HSE06 ΔSCF predicts that an O atom (bonded to 3 Ga at 1.86 to 2.05 Å; 2.1 Å from the defect's centre; 1.6 Å into the β-Ga2O3 from the interface) at an O vacancy (charge +2; 3.1 Å into the β-Ga2O3 from the interface) in a stack of Al2O3 (amorphous) on Ga2O3(-201) (β phase) (remark: atoms' shifts narrowly missed their lab check; one small model of the interface; the glass has partly ordered) has an O 1s CLS vs. the same atom with the defect absent of 0.94 eV. LAK ΔSCF on r²SCAN geometries predicts that an O atom (neighbours Zn at 1.93 Å (which has 4 O), In at 2.05 Å (5 O), In at 2.13 Å (6 O); 3.23 Å from the defect) at an O vacancy (charge +2; the missing O was bonded to 3 Zn; nearest metals Zn at 2.1 Å, Zn at 2.2 Å, Zn at 2.8 Å, Zn at 2.8 Å and Zn at 3.2 Å) in indium zinc oxide (amorphous, 1 In per 2 Zn) (remark: not checked against measurements; a learned potential made the glass; without the cell's charged background, about 0.2 eV higher per unit of positive charge) has an O 1s core-level binding energy shift relative to the O average in the defect-free film of -0.89 eV. HSE06 ΔSCF on r²SCAN+rVV10 geometries predicts that an O atom (bonded to C; accepting an H bond from O; one of 5 alike) of intact adsorbed Mo(CO)6 on hydroxylated monoclinic HfO2(-111), with 2.3 terminal OH, 2.3 bridging OH and 2.3 H2O per nm² (coverage 0.76 per nm²) (remark: not checked against measurements) has a shift in O 1s binding energy from O bonded to C in gaseous hexacarbonylmolybdenum of -0.45 eV. PBEsol ΔSCF on r²SCAN geometries predicts that Ca on Al's site next to Zr on Al's site in α-Al2O3 in R-3c (charge 0, atom: O with 2 Al at 1.84 to 1.86 Å, 1 Zr at 2.08 Å and 1 Ca at 2.36 Å, 2.1 Å from the defect) (remark: such values missed their lab check) has a ΔE_B(O 1s) relative to the perfect crystal of -0.45 eV. r²SCAN ΔSCF predicts that F on O's site next to a vacancy of O in alpha-quartz GeO2 in P3121 (charge +1, atom: O with 3 Ge at 1.85 to 2.04 Å, 2.0 Å from the defect) (remark: such values missed their lab check) has a ΔE_B(O 1s) relative to the perfect crystal of 1.78 eV, an initial-state component of the oxygen 1s XPS chemical shift, referenced to the defect-free host of 2.16 eV and a core-hole screening component of the oxygen 1s XPS chemical shift vs. the defect-free crystal of -0.38 eV. r²SCAN ΔSCF on HSE06 geometries gives an O atom (bonded to 1 C at 1.45 Å and 1 Si at 1.68 Å with an angle of 118°; 2.3 Å from the defect's centre; 0.5 Å into the amorphous SiO2 from the interface) at an O vacancy (charge 0; 0.6 Å into the amorphous SiO2 from the interface) in a stack of SiO2 on (11-20)-oriented SiC (4H polytype) (remark: atoms' shifts narrowly missed their lab check; one small model of the interface) an O 1s core-level shift with respect to the mean binding energy in the interior of a-SiO2 without the defect of -0.98 eV. HSE06 ΔSCF gives an O atom (bonded to 2 In at 2.11 to 2.16 Å and 2 Hf at 2.20 to 2.25 Å; 2.4 Å from the defect's centre; 0.2 Å into the amorphous In2O3 from the interface) at an O vacancy (charge 0; 1.3 Å into the amorphous In2O3 from the interface) in a stack of amorphous HfO2 on amorphous In2O3 (remark: atoms' shifts narrowly missed their lab check; one small model of the interface) an O 1s core-level shift with respect to the mean binding energy in the interior of a-In2O3 without the defect of 0.42 eV. PBEsol ΔSCF on r²SCAN geometries gives an O atom (bonded to 1 Ti at 1.85 Å and 2 Al at 1.98 to 2.00 Å; bonded to the added Ti; 3.9 Å into the amorphous Al2O3 from the electrode's outer plane) at Ti on Al's site (2.2 Å into the amorphous Al2O3 from the electrode's outer plane) in a stack of TiN(001)/a-Al2O3/TiN(001) stack with 5.2 extra O atoms per nm² (remark: atoms' shifts narrowly missed their lab check; one small model of the interface; the stack has a lower, rebuilt form) an O 1s CLS vs. the same atom with the defect absent of 0.17 eV, an O 1s ΔBE, initial-state part (with defect minus without, same atom) of 1.02 eV and a core-hole screening contribution to the O 1s shift with respect to the same atom in the absence of the defect of -0.85 eV.